Calculated properties

rhombohedral barium metatitanate, point defect Ni_{i}
functional: DD-RSH-CAM
remark: a lower state may be missing; this method missed its lab check on levels
ZPL energy for hole capture by the +1 charge state: 3.33 eV
Franck–Condon shift for hole capture at charge +1: 1.63 eV
mean phonon energy ħω for hole capture at q = +1: 64 meV
Huang–Rhys factor S (lower bound, hole capture, q = +1): 25.3
classical activation energy for non-radiative capture of a hole by the defect with charge +1: 0.44 eV
peak photon energy emitted if hole capture by the +1 charge state is radiative: 1.69 eV

amorphous In2O3, In atom (bonded to 5 O; 3.80 Å from the defect) at interstitial H (charge -1; as H on metal; nearest metals In at 2.1 Å, In at 2.2 Å, In at 2.4 Å, In at 2.5 Å and In at 3.2 Å)
functional: DFT (r2SCAN)
remark: not checked against measurements; a learned potential made the glass; usually not the lowest form at this charge; includes a lasting rearrangement of the glass; without the cell's charged background, about 0.2 eV higher per unit of positive charge; with the core hole its sign may differ
initial-state ΔBE(In 1s) vs. the In mean in the defect-free film: -0.19 eV
initial-state chemical shift of the In 1s XPS binding energy from the same atom's defect-free value: -0.49 eV

sapphire (aluminum(III) oxide), Mg_{Al}-Mg_{Al} pair, ground-state configuration in each charge state
functional: hybrid DFT (HSE06)
remark: the spin is unsure; the supercell may bias an open shell's anisotropy; not checked against measurements
min eig(Pij), elastic dipole tensor, q = +1, EF − E_VBM = 0 (positive for expansion): 12.9 eV
intermediate principal double-force moment of the defect (elastic dipole, positive = expansive), charge +1, Fermi level at the top of the valence band: 18.4 eV
P_max(q = +1, EF = E_VBM), largest eigenvalue of the elastic dipole tensor (positive = expansion): 25.1 eV

alpha-quartz SiO2 (P3221), Ge on Si's site next to a vacancy of O, net spin 1 μB at charge +1 and 0 μB at charge 0, in a metastable form at charge 0
functional: DD-r2SCAN
remark: one charge is never the lowest (negative U); such values missed their lab check
Eem^vert (e⁻ capture, initial q = +1): 3.61 eV
vertical photoionization energy for electron emission from charge state 0: 6.78 eV
vertical transition energy for radiative hole capture, initial charge state 0: 3.80 eV
vertical photoionization energy for hole emission from charge state +1: 6.98 eV

N absorbed interstitially just under the Sc-terminated ScSi(010) surface, c shortest, b longest, 1.7 N atoms per nm², ground-state site no deeper than 2.15 Å
functional: r2SCAN+rVV10 on rescaled rev-vdW-DF2 geometries
remark: the same calculation in rev-vdW-DF2 missed its lab check on pure metals
absorption energy of N relative to NH3(g) − 3/2 H2(g) (negative = exothermic): 0.44 eV

gaseous SiF4, name: silicon tetrafluoride
functional: binary-encounter-Bethe (BEB) theory on G0W0 levels//ωB97X-D3(BJ)
remark: not checked against measurements
peak position of the electron-impact ionization cross section: 119 eV

4H-carborundum, point defect S_{C}, 4H polytype, charge +1, spin 1/2, on the hexagonal site of C, about Cs symmetry, nucleus: C with 4 Si at 1.88 to 1.90 Å, 4.46 Å from the atom with the most spin, mean of 3 alike
functional: PBEsol on HSE06 geometries
carbon-13 contact hyperfine coupling: 22.8 MHz
¹³C anisotropic hyperfine parameter b (A∥ = a + 2b): 0.77 MHz
Voronoi spin population of the atom: 0.011 electrons

OH-terminated m-ZrO2(-111) (4.5 bridging OH nm⁻²), surface O atom (bonded to 2 Zr, and to C of the adsorbate; 0.6 Å below the adsorbate-free surface's top heavy atom) beside intact adsorbed CF3COOH, areal coverage of 0.75 per square nanometer
functional: HSE06 ΔSCF on r2SCAN+rVV10 geometries
remark: its lab check passed, but had no case like this; at best metastable, as a reacted form is lower; a bond of the surface opens
O 1s core ionization energy (relative to the vacuum level of the surface with no adsorbate, calibrated using one experimental peak): 536.45 eV
oxygen 1s core-electron binding energy shift (ΔCEBE) from the same level in the substrate: 1.82 eV

β-trisilicon tetranitride, C_{N}-H_{i} pair, 3-coordinate N site, mean N–Si bond length 1.73 Å, spin-only moments 0 μB (charge +2) and 1 μB (charge +1), charge +1 in a higher-lying local minimum
functional: DFT (r2SCAN)
remark: one charge is never the lowest (negative U); the pair isn't bound at some charges; one charge would lose its carrier to a band; such values missed their lab check
effective vibrational energy ħΩ of the charge +2 state along the +2/+1 configuration coordinate: 60 meV
Franck–Condon relaxation energy in charge state +1 after a vertical transition from charge state +2: 3.22 eV
mean number of phonons emitted (Huang–Rhys factor) on relaxing in charge state +1 from the charge +2 geometry: 67
effective vibrational energy ħΩ of the charge +1 state along the +2/+1 configuration coordinate: 46 meV
PL FWHM (0 K, electron capture, initial charge +2): 0.86 eV

non-crystalline In-Ga oxide of metal composition In:Ga = 1:5, In atom (bonded to 6 O; 3.65 Å from the defect) at an O vacancy (charge 0; the missing O was bonded to 3 Ga; nearest metals Ga at 1.5 Å, Ga at 1.8 Å, Ga at 2.4 Å, Ga at 2.9 Å and In at 3.6 Å)
functional: HSE06 on r2SCAN geometries
remark: such values missed their lab check, which had only other elements; a learned potential made the glass
nuclear quadrupole interaction constant C_Q(¹¹⁵In): -129 MHz

amorphous-phase Ta2O5, reaction Ta-O + H2S → Ta-SH + H-O of one molecule with one Ta-O bond, average of 2 typical bonds
functional: r2SCAN on r2SCAN+rVV10 geometries
remark: barely checked against measurements; a learned potential made the glass; probably about 0.2 eV too low, to judge by coupled cluster on molecules; the search is unsure in glasses with a metal; many such bonds gave no path; the molecule may have easier ways to react; at some sites the attacked bond doesn't fully break
barrier height ΔE‡ relative to the infinitely separated molecule and glass: 2.80 eV

thermal-mode ALD W on W(110) (precursor: WCl6, co-reactant: NH3), doses: 10 Pa for 2 s then 100 Pa for 10 s, with 5 s purges
functional: a mean-field microkinetic model on r2SCAN+rVV10//rev-vdW-DF2 (worse than guessing on published processes)
remark: this model missed its lab check; saturation is unsure, as dense layers rebuild the surface; no growth of W, with solid WCl3 favoured; that may be false, as this functional puts deposition too far uphill
net W atom uptake per ALD cycle at 200 °C: 0.00 atoms/nm²

the gas-phase protolysis Pt(CH3)(NH2)(cod) + NH3 → Pt(NH2)2(cod) + CH4, cod: 1,5-cyclooctadiene
functional: PBE0-D3(BJ)//ωB97X-D3(BJ)
remark: the same calculation in ωB97M-V missed its lab check on activation energies
enthalpy of the singlet transition state relative to the separated reactants at 298 K: 175.8 kJ/mol

argutite (germanium(IV) oxide), point defect Ir_{Ge}, ground-state configuration in each charge state
functional: hybrid DFT (HSE06)
remark: not checked against measurements
min eig(Pij), elastic dipole tensor, q = -1, EF − E_VBM = 0 (positive for expansion): 6.4 eV
intermediate principal double-force moment of the defect (elastic dipole, positive = expansive), charge -1, Fermi level at the top of the valence band: 11.4 eV
P_max(q = -1, EF = E_VBM), largest eigenvalue of the elastic dipole tensor (positive = expansion): 16.3 eV

non-crystalline Ga-Zn oxide of metal composition Ga:Zn = 2:1, O atom (bonded to 2 Ga and 1 Zn; 3.70 Å from the defect) at interstitial H (charge -1; as a hydroxyl; nearest metals Ga at 2.4 Å, Zn at 2.4 Å, Zn at 2.5 Å, Ga at 3.0 Å and Ga at 3.4 Å)
functional: HSE06 on r2SCAN geometries
remark: such values missed their lab check; a learned potential made the glass; metals trap two of the electrons; includes a lasting rearrangement of the glass
electric quadrupole coupling constant C_Q of the O-17 nucleus: 4.72 MHz

hydroxylated (-111) surface of monoclinic HfO2 with 2.3 terminal and 2.3 bridging OH groups per nm², O atom (bonded to C; O-C 1.15 Å) of intact adsorbed Cr(CO)6, areal coverage of 0.76 per square nanometer
functional: r2SCAN ΔSCF on r2SCAN+rVV10 geometries
remark: its lab check passed, but had no case like this; a bond of the surface opens
O 1s core ionization energy (relative to the vacuum level of the surface with no adsorbate, calibrated using one experimental peak): 538.03 eV
oxygen 1s core-electron binding energy shift (ΔCEBE) from the same level in the substrate: 2.83 eV
O 1s core-level shift excluding final-state screening, relative to the same line of the substrate: 2.07 eV
O 1s final-state shift vs. the substrate line: 0.76 eV

hydroxylated (0001) slab of wurtzite ZnO (bridging OH: 5.6 nm⁻²), surface Zn atom (bonded to 3 O, and to Cl of the adsorbate; 1.3 Å below the adsorbate-free surface's top heavy atom) beside reacted SiH2Cl2 (split into ClH2Si (on O) and Cl (on Zn)), areal coverage of 0.92 per square nanometer
functional: r2SCAN ΔSCF on r2SCAN+rVV10 geometries
remark: its lab check passed, but had no case like this; the slab has an unscreened polarization field; the slab's own field lowers the top's lines by roughly 0.2 eV against the substrate's; its calibration, in a metal, may not carry over; other products may be lower
Zn 2p3/2 core ionization energy (relative to the vacuum level of the surface with no adsorbate, calibrated using one experimental peak): 1024.40 eV

SiO2 on Si0.75Ge0.25(001) with the in-plane lattice parameter of the Si0.75Ge0.25 fixed to that of Si, Si dangling bond (backed by two Si and one Ge, a model of the Pb1 centre) with added S near the interface, 1.0 Å deep in Si0.75Ge0.25, measured from interface 1
functional: hybrid DFT (HSE06)
remark: one site in one model; the passivant also bonds to other atoms; its rebonding leaves an atom further out short of a bond; its depth differs with its charge
net spin moment of the cell at charge +1: 0.00 μ_B
S–Si bond length, the shortest bond of the S atom, in charge state +1: 2.096 Å
IAO charge on the sulfur atom (q = +1): -0.38 e

aqueous equilibrium [Sb(OH)6]⁻ + C4H6O6 ⇌ [Sb(C4H4O6)(OH)4]⁻ + 2 H2O, ligand, in any protonation state: L-tartrate
functional: r2SCAN-D4/SMD//B3LYP-D4 with 12 explicit outer waters
remark: not checked against measurements, and ωB97M-V/SMD's mean absolute error on binding constants is 2.5 log units
log K at 25 °C: 7.5

H abstraction step Rh(N,N′-dimethylacetamidinate)(CO)2* → Rh(CH3NC(CH3)NCH2)(CO)2* + H* on rhodium(111) at an O precoverage of 10.2 nm⁻², 1.57 nm² cell, Me-amd: N,N'-dimethylacetamidinate
functional: rev-vdW-DF2
remark: this method missed its lab check on clean surfaces' barriers; it binds differently on the clean surface
TS energy shift, covered minus clean surface, gas-referenced: 1.86 eV

an O vacancy near the interface of monoclinic ZrO2(001) on amorphous SiO2, 3.5 Å into the amorphous SiO2 from interface 2, at a site bonded to 2 Si
functional: TASK
remark: one site in one model; a metastable level in HSE06; the same calculation in HSE06 missed its lab check
Et − EV (+1/0, m-ZrO2): 0.72 eV

amorphous As2Se3, reaction As-Se + HF → As-F + H-Se of one molecule with one As-Se bond, at one 2.43 Å bond picked for a low product, with the attacked As bonded to 3 Se, and the leaving Se to 2 As at an angle of 88° to the bond
functional: PBE0-D3(BJ) on r2SCAN+rVV10 geometries
remark: a learned potential made the glass; the highest of 3 saddles
calculated gamma-point energy gap of the simulation cell at the TS geometry: 2.14 eV

Ta at the coincidence heterointerface of Rh(111) on Si-terminated 3C-SiC(111), solute replacing the most open Rh atom, one per 0.75 nm², 4:3 surface-cell coincidence, 30° rotation, strain on SiC 0.7% and 0.7%
functional: DFT (r2SCAN)
remark: not checked against measurements; an idealized interface, with no sites tried inside the SiC
E_seg relative to a substitutional site in bulk Rh (negative if bound): 1.29 eV

amorphous multicomponent oxide with In, Ga and Zn cations in a mole ratio of 2:1:1, O atom (bonded to 3 In; 3.47 Å from the defect) at an O vacancy with one H 2.6 Å away (charge -1; as H on metal; the missing O was bonded to 2 In and 2 Zn; the metals nearest to the vacant site are Zn at 1.6 Å, In at 1.9 Å, In at 2.1 Å, Zn at 2.5 Å and Zn at 3.5 Å)
functional: HSE06 on r2SCAN geometries
remark: such values missed their lab check; a learned potential made the glass; metals trap two of the electrons, and in HSE06 such forms are almost never as stable as charge +1
electric quadrupole coupling constant C_Q of the O-17 nucleus: 4.51 MHz

breaking of the silicon-silicon bond in SiF3-SiH(SiH3)2 (a molecular model of silicon) by HF under aqueous conditions, 3 additional explicit water molecules, 1 M etchant, associative pathway, not the lowest path found
functional: r2SCAN-D4/SMD//B3LYP-D4
remark: this method missed its lab check
Gibbs energy of activation at 25 °C taken as the largest increase from the reactants or any preceding minimum: 81.6 kJ/mol

HfI4* + SiCl3* → HfI3* + SiCl3I* on the Si-terminated HfSi(210) surface, Miller indices referred to axes b < c < a
functional: optB88-vdW//rev-vdW-DF2
remark: this method puts whole depositions too far uphill; an adsorbate has partly split
energy of reaction with all species adsorbed separately: 0.99 eV

perovskite BaTiO3 with 1 Cd for Ba in 8 formula units, stress-free, space group Amm2, pseudocubic axes a ≤ b ≤ c
functional: DFT (LDA)
remark: not checked against measurements; functionals give different space groups; one mode may be slightly unstable; includes local shifts around the defects
average polar displacement of Ti along a: 0.000 Å
average polar displacement of Ti along b: 0.109 Å
mean Ti polar displacement along the c axis: 0.109 Å

solid CuBr (F-43m), etch reaction CuBr(s) + 2 NH3(g) → CuBr(NH3)2(g)
functional: HSE06-D3(BJ)//r2SCAN+rVV10
remark: only r2SCAN+rVV10 has a lab check's verdict
net reaction energy per atom removed: 0.54 eV

indium monophosphide, point defect In_{P}, M_tot = 2 μ_B at q = 0, M_tot = 1 μ_B at q = -1
functional: hybrid DFT (HSE06)
remark: such barriers missed their lab check, and real ones can be far lower
Marcus activation energy for electron capture by the defect in charge state 0: 0.01 eV
Marcus-theory energy barrier to hole capture, initial charge -1: 0.55 eV

amorphous multicomponent oxide with In, Ga and Zn cations in a mole ratio of 1:2:1, O atom (bonded to 2 In and 1 Zn; 2.93 Å from the defect) at an O vacancy holding one H (charge +1; as H on metal; the missing O was bonded to 2 In, 1 Ga and 1 Zn; nearest metals Zn at 2.0 Å, In at 2.2 Å, In at 2.3 Å, Ga at 2.5 Å and In at 3.3 Å)
functional: DFT (r2SCAN)
remark: such values missed their lab check; a learned potential made the glass
electric quadrupole coupling constant C_Q of the O-17 nucleus: 4.74 MHz
quadrupolar asymmetry: 0.26

TaSi2 (P6222), V migration by the vacancy mechanism, on Ta's site, paired with a vacancy of Ta
functional: optB86b-vdW on r2SCAN geometries
remark: not checked against measurements; an upper bound; activation energies built on it missed their lab check
barrier to long-range 3D migration: 5.41 eV
energy of the highest solute–vacancy exchange transition state above the lowest-energy solute–vacancy pair: 5.09 eV

non-crystalline In-Ga oxide of metal composition In:Ga = 2:1, O atom (bonded to 2 In and 1 Ga at 1.86 to 2.17 Å), undefected host, quenched structure no. 3
functional: DFT (r2SCAN)
remark: such values missed their lab check; a learned potential made the glass
electric quadrupole coupling constant C_Q of the O-17 nucleus: -4.41 MHz
quadrupolar asymmetry: 0.84